HSE06 hybrid DFT gives a regular Hf atom (as a self-trapping site) near the interface of HfO2/SiO2 on Si(001) (2.8 Å into the amorphous HfO2 from interface 3, the second interface of SiO2 with HfO2, at a site bonded to 5 O, Fermi level at the VBM of Si) (remark: one site in one model; not checked against measurements) an E_f(q = 0) relative to the neutral as-built site of 0.00 eV.